compound & space group & functional & phonon-limited electrical resistivity at 77 K from the Ziman formula [μΩ-cm] \\
\hline
trigonal AsPt & P-3m1, No. 164 & the Boltzmann equation for a metal (r2SCAN, scaled by Ziman's formula, with PBEsol's spin-orbit correction) & 1.95 \\